We ran r²SCAN+rVV10 on rubidium thorium fluoride (Rb2ThF6) (P-62m, #189) and found that its calculated electronic band gap is 7.14 eV.
When cesium gold telluride (CsAuTe) (Pmma, #51) is calculated with an optimally tuned hybrid with spin-orbit coupling, the calculated electronic band gap is 2.32 eV.